{"compound": "Ti₄SiC₂O", "space_group": "P6₃/mmc", "method": "r²SCAN", "resistivity at 300 K of a square wire 8 nm wide in r2SCAN [μΩ cm]": 81.8}
{"compound": "YB4", "space_group": "P4/mbm", "method": "r²SCAN", "resistivity at 300 K of a square wire 8 nm wide in r2SCAN [μΩ cm]": 33.2}
{"compound": "Ca2N", "space_group": "R-3m", "method": "r²SCAN", "resistivity at 300 K of a square wire 8 nm wide in r2SCAN [μΩ cm]": 26.2, "product of density and phonon-limited resistivity at 300 K [μΩ cm g/cm³]": 21.4}
{"compound": "Li₂PdAs", "space_group": "F-43m", "method": "r²SCAN", "resistivity at 300 K of a square wire 8 nm wide in r2SCAN [μΩ cm]": 39.1}
{"compound": "Lu3GeSe2", "space_group": "Immm", "method": "r²SCAN", "resistivity at 300 K of a square wire 8 nm wide in r2SCAN [μΩ cm]": 29.4}
{"compound": "CaNiCuP2", "space_group": "P4/nmm", "method": "r²SCAN", "resistivity at 300 K of a square wire 8 nm wide in r2SCAN [μΩ cm]": 44.6}
{"compound": "Dy2IrAu", "space_group": "Fm-3m", "method": "r²SCAN", "resistivity at 300 K of a square wire 8 nm wide in r2SCAN [μΩ cm]": 23.8}
{"compound": "Ti₃Ag₇C₂", "space_group": "P-3m1", "method": "r²SCAN", "resistivity at 300 K of a square wire 8 nm wide in r2SCAN [μΩ cm]": 17.7}
{"compound": "Sc₆ZrN₇", "space_group": "I4/mmm", "method": "r²SCAN", "resistivity at 300 K of a square wire 8 nm wide in r2SCAN [μΩ cm]": 44.2}
{"compound": "LuCuAl4", "space_group": "I4/mmm", "method": "r²SCAN", "resistivity at 300 K of a square wire 8 nm wide in r2SCAN [μΩ cm]": 24.3}
{"compound": "Sn2Sb", "space_group": "P-3m1", "method": "r²SCAN", "resistivity at 300 K of a square wire 8 nm wide in r2SCAN [μΩ cm]": 26.3}
{"compound": "Mg₂AgB₃", "space_group": "P-3m1", "method": "r²SCAN", "resistivity at 300 K of a square wire 8 nm wide in r2SCAN [μΩ cm]": 19.9}
{"compound": "Zr₈Re", "space_group": "R-3", "method": "r²SCAN", "resistivity at 300 K of a square wire 8 nm wide in r2SCAN [μΩ cm]": 149.1}
{"compound": "YTcRu", "space_group": "Ima2", "method": "r²SCAN", "resistivity at 300 K of a square wire 8 nm wide in r2SCAN [μΩ cm]": 54.4}
{"compound": "K₂Pt₂Ge", "space_group": "Immm", "method": "r²SCAN", "resistivity at 300 K of a square wire 8 nm wide in r2SCAN [μΩ cm]": 19.8}
{"compound": "BaCo2Al9", "space_group": "P6/mmm", "method": "r²SCAN", "resistivity at 300 K of a square wire 8 nm wide in r2SCAN [μΩ cm]": 24.8}
{"compound": "LiZn3", "space_group": "R32", "method": "r²SCAN", "resistivity at 300 K of a square wire 8 nm wide in r2SCAN [μΩ cm]": 17.4}
{"compound": "K₃LiTe", "space_group": "P-6m2", "method": "r²SCAN", "resistivity at 300 K of a square wire 8 nm wide in r2SCAN [μΩ cm]": 34.4}
{"compound": "ErHg₂Cd", "space_group": "Fm-3m", "method": "r²SCAN", "resistivity at 300 K of a square wire 8 nm wide in r2SCAN [μΩ cm]": 24.0}
{"compound": "PtSi₂", "space_group": "Fm-3m", "method": "r²SCAN", "resistivity at 300 K of a square wire 8 nm wide in r2SCAN [μΩ cm]": 38.5}
{"compound": "K8LiTe", "space_group": "P3m1", "method": "r²SCAN", "resistivity at 300 K of a square wire 8 nm wide in r2SCAN [μΩ cm]": 21.1}
{"compound": "HoNi₂Si₂", "space_group": "I4/mmm", "method": "r²SCAN", "resistivity at 300 K of a square wire 8 nm wide in r2SCAN [μΩ cm]": 19.5}
{"compound": "In3S4", "space_group": "Fd-3m", "method": "r²SCAN", "resistivity at 300 K of a square wire 8 nm wide in r2SCAN [μΩ cm]": 165.5}
{"compound": "Ti₂MoC₂N", "space_group": "P6₃/mmc", "method": "r²SCAN", "resistivity at 300 K of a square wire 8 nm wide in r2SCAN [μΩ cm]": 82.4}
{"compound": "Sn₄Sb₃", "space_group": "R-3m", "method": "r²SCAN", "resistivity at 300 K of a square wire 8 nm wide in r2SCAN [μΩ cm]": 31.5}
{"compound": "Li₂RhAs", "space_group": "F-43m", "method": "r²SCAN", "resistivity at 300 K of a square wire 8 nm wide in r2SCAN [μΩ cm]": 50.4}
{"compound": "Tb2MgCu6Al9", "space_group": "P6/mmm", "method": "r²SCAN", "resistivity at 300 K of a square wire 8 nm wide in r2SCAN [μΩ cm]": 23.8}
{"compound": "TiBeB", "space_group": "P6₃/mmc", "method": "r²SCAN", "resistivity at 300 K of a square wire 8 nm wide in r2SCAN [μΩ cm]": 23.4}
{"compound": "fluorite-type nickel disilicide", "method": "r²SCAN", "resistivity at 300 K of a square wire 8 nm wide in r2SCAN [μΩ cm]": 23.1}
{"compound": "ZrSi", "space_group": "I41/amd", "method": "r²SCAN", "resistivity at 300 K of a square wire 8 nm wide in r2SCAN [μΩ cm]": 41.4}
{"compound": "Hf3RuOs2", "space_group": "P4/mmm", "method": "r²SCAN", "resistivity at 300 K of a square wire 8 nm wide in r2SCAN [μΩ cm]": 33.8}
{"compound": "La₃Rh₉SiB₅", "space_group": "P-62m", "method": "r²SCAN", "resistivity at 300 K of a square wire 8 nm wide in r2SCAN [μΩ cm]": 17.0}